- orthorhombic Ti5Co6Ni (Immm), (001)-oriented surface, t_film = 17.8 Å: HSE06 density of states within about 0.2 eV of the Fermi level 0.494 states/eV per atom